DFT results

| compound | symmetry | case | method | remark | result |
|---|---|---|---|---|---|
| rhombohedral ordered In0.625Ga0.375Sb | No. 160 | - | PET-OMAD-S (machine-learned potential) | - | mean atomic volume 32.3 Å³ per atom |
| rhombohedral YAlCO | No. 166 | - | PBEsol | - | bulk elastic modulus 162 GPa |
| Ag6TaNbS8 | P-4m2 | - | BLYP | - | formation energy -0.61 eV atom⁻¹ |
| LiAgAl2TeSe3 | Cm | - | BEEF-vdW | doubtful | direction-averaged hole mass m_h (harmonic mean) 0.730 mₑ |
| trigonal SrGaPO | No. 156 | using the BaGaPO cell parameters | B1WC | - | calculated direct gap E_g,dir 2.277 eV |
| Ti2Rh | I4/mmm | - | SCAN | - | DOS within ~0.2 eV of E_F 0.420 states/eV per atom; mean magnitude of the group velocity on the Fermi surface 4.362 10⁵ m/s |
| orthorhombic ScSn | No. 63 | - | HISS | - | lowest q = 0 optical phonon frequency ν_opt (minus sign if imaginary) 72.94 1/cm |
| monoclinic Cu2ZnSnS2Se2 | No. 5 | - | SevenNet-l3i5 (machine-learned potential) | - | formation energy -0.43 eV atom⁻¹ |
| L1₂-ordered Pt3Ag | - | +1.6% uniaxial deformation along [001], cell otherwise fixed | LAK | - | calculated energy band gap 0.00 eV |
| tetragonal NiPtAl2 | No. 123 | - | PBEsol | - | lowest q = 0 optical phonon frequency ν_opt (minus sign if imaginary) 107.9 1/cm |
| tetragonal ZnAc2O4 | No. 139 | - | HSE06 | - | calculated energy band gap 2.39 eV |
| YAgSeTe | R-3m | - | rMS-RPBEl | - | mean atomic volume 27.5 Å³ per atom |
| Ta6C3N | R3 | - | OFR2 | doubtful: it includes the strain energy of another functional's geometry | formation energy -0.77 eV atom⁻¹ |
| Pd8Te | I4/mmm | - | PET-OMat-S (machine-learned potential) | without LO-TO splitting | highest optical phonon frequency at Γ 178 1/cm |
| Al8PAs7 | R3m | - | PET-OMat-S (machine-learned potential) | - | formation energy -0.50 eV atom⁻¹ |
| trigonal NbWSiC3 | No. 156 | - | PET-OMat-S (machine-learned potential) | - | G_VRH 54.34 GPa; Hill-averaged Young's modulus 149.6 GPa; C11 294.9 GPa; C12 134.0 GPa; C13 142.6 GPa; C33 404.8 GPa |
| Cd5ZnS5Se | P3m1 | - | LDA | - | formation energy -0.67 eV atom⁻¹ |
| monoclinic V4Ni | No. 12 | -1.5% (001) biaxial strain | r²SCAN+rVV10 | - | mean atomic volume 12.3 Å³ per atom |
| trigonal HfPt3S8 | No. 164 | -1.5% (0001) biaxial strain | MACE-MPA-0+D3(BJ) (machine-learned potential) | - | mean atomic volume 18.8 Å³ per atom |
| tetragonal Ti3MoWAl | No. 139 | - | HSE06 | - | formation energy -0.18 eV atom⁻¹ |
| cubic ZrCuPdAl | No. 216 | - | PET-MAD-S 1.6 (machine-learned potential) | - | bulk elastic modulus 142 GPa |
| monoclinic NaAsTi2O6 | No. 12 | - | PBEsol | - | bulk elastic modulus 81 GPa |
| YRe2Ga2C | P4/mmm | - | HISS | without LO-TO splitting | highest optical phonon frequency at Γ 586 1/cm |
| scheelite-type CaMoO4 | No. 88 | ε_biax = +3% in the (110) plane, all other strains zero | r2SCAN | - | ΔE vs. the undeformed cell 12.71 meV per atom; average of the two in-plane principal stresses (tension taken as positive) 4.806 GPa |